Computed values

[PET-MAD-S 1.6 (machine-learned potential)] tantalum(IV) selenide (TaSe2), 2D sheet, +3% uniaxial strain along a shortest lattice vector: strain-induced change in total energy = 6.099 meV per atom, 2D uniaxial stress σ (positive in tension) = 1.913 N/m
[CHGNet 0.3.0 (machine-learned potential)] Fe3Ni2 in C2/m, +2.4% biaxial strain in the (100) plane, other dimensions held (remark: doubtful: this method may have relaxed the cell to another structure than the given one): strain-induced change in total energy = 11.28 meV per atom, average in-plane stress (tensile positive) = 6.485 GPa
[GFN1-xTB (tight binding)] 8H-SiC in P63mc, -0.5% uniaxial strain along [1-100]: strain-induced change in total energy = 0.310 meV per atom, axial stress under uniaxial loading (tensile positive) = -1.760 GPa
[PBEsol] monoclinic barium bismuth oxide in C2/m, No. 12, +4.5% shear strain between [010] and [001]: strain-induced change in total energy = 4.167 meV per atom, shear stress σ_s = 2.009 GPa
[CHGNet 0.3.0 (machine-learned potential)] wurtzite cadmium monosulfide, +2.25% shear strain between [0001] and [1-100]: strain-induced change in total energy = 0.216 meV per atom, shear stress σ_s = 0.137 GPa
[PBEsol] CaTl2Si2 in P4mm, No. 99, +0.5% biaxial strain in the (110) plane: strain-induced change in total energy = 0.286 meV per atom, average in-plane stress (tensile positive) = 0.335 GPa
[MACE-MPA-0 (machine-learned potential)] Ni2GeSi in P21/m, -0.8% biaxial strain in the (100) plane: strain-induced change in total energy = 0.852 meV per atom, average in-plane stress (tensile positive) = -1.325 GPa
[MACE-MPA-0 (machine-learned potential)] Sn3GeO8 in P2, No. 3, +2% uniaxial strain along [010]: strain-induced change in total energy = 2.771 meV per atom, axial stress under uniaxial loading (tensile positive) = 3.823 GPa
[PBEsol] Ta2Nb2AsP3 in Pmm2, No. 25, +1.2% uniaxial strain along [100]: strain-induced change in total energy = 1.694 meV per atom, axial stress under uniaxial loading (tensile positive) = 2.954 GPa
[PBE] carbon (C), 2D sheet, +2% uniaxial strain in its plane, at right angles to a shortest lattice vector, other dimensions held: strain-induced change in total energy = 11.08 meV per atom, 2D uniaxial stress σ (positive in tension) = 6.704 N/m
[BLYP] cubic disodium molybdate, +2% biaxial strain in the (001) plane, other dimensions held: strain-induced change in total energy = 4.024 meV per atom, average in-plane stress (tensile positive) = 2.129 GPa
[PET-MAD-S 1.6 (machine-learned potential)] Sc2InN3 in P-3m1, No. 164, -1.2% biaxial strain in the (0001) plane: strain-induced change in total energy = 4.953 meV per atom, average in-plane stress (tensile positive) = -5.780 GPa
[PBE] AlVC2 in P3m1, No. 156, +2% biaxial strain in the (0001) plane, other dimensions held (remark: doubtful): strain-induced change in total energy = 13.59 meV per atom
[revPBE+D3] CdZnO2 in P3m1, No. 156, +1.5% biaxial strain in the (10-10) plane, other dimensions held: strain-induced change in total energy = 4.705 meV per atom, average in-plane stress (tensile positive) = 3.331 GPa
[PET-OMAD-S+D3(BJ) (machine-learned potential)] BaB2ZrO6 in R-3, No. 148, -2% biaxial strain in the (0001) plane: strain-induced change in total energy = 6.013 meV per atom, average in-plane stress (tensile positive) = -3.622 GPa
[PET-OMat-S+D3(BJ) (machine-learned potential)] 1T-hafnium(IV) sulfide in P-3m1, No. 164, +1% uniaxial strain along [11-20]: strain-induced change in total energy = 0.881 meV per atom, axial stress under uniaxial loading (tensile positive) = 1.289 GPa
[PET-OMat-S (machine-learned potential)] HfMoN2 in P-3m1, No. 164, -1.5% biaxial strain in the (0001) plane: strain-induced change in total energy = 5.410 meV per atom, average in-plane stress (tensile positive) = -5.263 GPa
[PBE] ZnS in P3m1, +2.25% shear strain between [1-100] and [11-20]: strain-induced change in total energy = 1.071 meV per atom, shear stress σ_s = 0.783 GPa
[PET-OMAD-S (machine-learned potential)] GeSi3O8 in C2/m, +2% biaxial strain in the (100) plane: strain-induced change in total energy = 11.01 meV per atom, average in-plane stress (tensile positive) = 10.47 GPa
[PBE] tetragonal germanium(IV) oxide, -4.5% uniaxial strain along [001]: strain-induced change in total energy = 27.28 meV per atom, axial stress under uniaxial loading (tensile positive) = -20.75 GPa
[PBEsol] yttrium sesquioxide (Y2O3) in R-3c, No. 167, +0.75% biaxial strain in the (0001) plane: strain-induced change in total energy = 1.560 meV per atom, average in-plane stress (tensile positive) = 2.328 GPa
[PBE] PbCdSeTe in R3m, -0.5% biaxial strain in the (0001) plane: strain-induced change in total energy = 0.357 meV per atom, average in-plane stress (tensile positive) = -0.344 GPa
[Stillinger-Weber (force field)] CdHg2ZnS4 in Amm2, +4.5% biaxial strain in the (100) plane: strain-induced change in total energy = 34.84 meV per atom, average in-plane stress (tensile positive) = 5.036 GPa
[PET-OMAD-S (machine-learned potential)] CuSnO2, sheet, +2.4% biaxial strain in its plane: strain-induced change in total energy = 12.88 meV per atom, average in-plane stress (tensile positive) = 2.279 N/m
[PET-OMat-S (machine-learned potential)] Hf3ZrSe4Te4, 2D sheet, +1.5% biaxial strain in its plane: strain-induced change in total energy = 3.813 meV per atom, average in-plane stress (tensile positive) = 0.925 N/m
[vdW-DF-cx] NiGe2 in Cmce, +2% biaxial strain in the (001) plane (remark: doubtful): strain-induced change in total energy = 7.786 meV per atom
[rigid-ion Morse (force field)] MgCoGeO4 in Imma, No. 74, +0.5% biaxial strain in the (010) plane: strain-induced change in total energy = 0.478 meV per atom, average in-plane stress (tensile positive) = 1.457 GPa
[PET-OMAD-S (machine-learned potential)] YScInN3 in P3m1, No. 156, -3% biaxial strain in the (0001) plane: strain-induced change in total energy = 29.68 meV per atom, average in-plane stress (tensile positive) = -13.10 GPa
[PBE] Ge2SbAlS5, 2D sheet, -0.8% biaxial strain in its plane: strain-induced change in total energy = 1.117 meV per atom, average in-plane stress (tensile positive) = -1.667 N/m
[GFN1-xTB (tight binding)] TaW6 in I4/mmm, No. 139, +1.5% biaxial strain in the (001) plane: strain-induced change in total energy = 10.75 meV per atom, average in-plane stress (tensile positive) = 6.674 GPa
[PBE] MgCdZnO3 in Imm2, No. 44, +3% uniaxial strain along [100]: strain-induced change in total energy = 3.353 meV per atom, axial stress under uniaxial loading (tensile positive) = 2.620 GPa
[PBEsol] Sn6SSe2Te3 in C2/m, No. 12, +2% biaxial strain in the (001) plane: strain-induced change in total energy = 4.879 meV per atom, average in-plane stress (tensile positive) = 1.395 GPa